First-principles data

1. C-type yttrium oxide, complex formed by interstitial hydrogen and yttrium-site germanium, charge +2, on the Y site with 6 O at 2.25 to 2.33 Å, atom: Y with 6 O at 2.22 to 2.42 Å and 1 H at 2.33 Å, 2.3 Å from the defect: r²SCAN ΔSCF (remark: such values missed their lab check, which had only other elements) core-level Y 3d binding-energy shift (relative to the same site in the perfect crystal) 0.71 eV, core-level Y 3d binding-energy shift (relative to the mean over Y's sites in the perfect crystal) 0.69 eV, initial-state part of the Y 3d shift (relative to the same site in the perfect crystal) 0.72 eV, final-state (screening) part of the Y 3d shift (relative to the same site in the perfect crystal) -0.01 eV
2. baddeleyite (zirconia), complex formed by interstitial hydrogen and zirconium-site yttrium, charge 0, atom: Y with 7 O at 2.16 to 2.36 Å and 1 H at 2.73 Å, part of the defect: r²SCAN ΔSCF (remark: such values missed their lab check, which had only other elements) core-level Y 3d binding-energy shift (relative to Y on Zr's site at charge -1) 0.37 eV, initial-state part of the Y 3d shift (relative to Y on Zr's site at charge -1) 0.35 eV, final-state (screening) part of the Y 3d shift (relative to Y on Zr's site at charge -1) 0.02 eV
3. monoclinic hafnium oxide [P2$_1$/c, #14], complex formed by hafnium-site yttrium and hafnium-site tin, charge -1, atom: Y with 7 O at 2.17 to 2.37 Å, part of the defect: PBEsol ΔSCF on r²SCAN geometries (remark: such values missed their lab check, which had only other elements) core-level Y 3d binding-energy shift (relative to Y on Hf's site at charge -1) 0.09 eV
4. ordered Hf$_{0.5}$Zr$_{0.5}$O$_2$ [Pc, #7], complex formed by hafnium-site yttrium and hafnium-site strontium, polar orthorhombic phase, Hf and Zr in alternate (001) planes, charge -1, atom: Y with 8 O at 2.11 to 2.61 Å, part of the defect: PBEsol ΔSCF on r²SCAN geometries (remark: such values missed their lab check, which had only other elements) core-level Y 3d binding-energy shift (relative to Y on Hf's site at charge -1) 0.07 eV